Simulation summary

| Compound | Space group | System | Method | Remark | Result |
|---|---|---|---|---|---|
| trigonal SeSn3Te2 | P-3m1 | (11-20) face, 4.4 Å film | r²SCAN | - | ionization potential 4.88 eV |
| tetragonal Al2Au4Mn | I4/mmm | neutral aluminum vacancy, 28-atom cell | r²SCAN | - | D(E) averaged from about 0.4 eV below to about 0.4 eV above E_F 0.392 states/eV per atom; spin polarization ratio near the Fermi energy 0.59 %; largest atomic spin magnetic moment 3.964 Bohr magnetons |
| trigonal F6HgLiRb | P312 | (11-20) face, 8.1 Å film | r²SCAN | doubtful: it includes the strain energy of another functional's geometry | surface formation energy 0.23 J/m² |
| Y6Rh5Pd | Cmmm | - | r²SCAN | - | D(E) averaged from about 0.4 eV below to about 0.4 eV above E_F 0.473 states/eV per atom |